crystal	space group	functional	formation energy [eV per atom]
ZrGeO4	I41/amd	MACE-MPA-0 (machine-learned potential)	-2.7
MnCoZn2	P4/mmm	PBEsol	0.0
MnFeAl4	P4/mmm	PET-OMat-S (machine-learned potential)	-0.3
ZrIr2Si	Cmcm	PBEsol	-1.0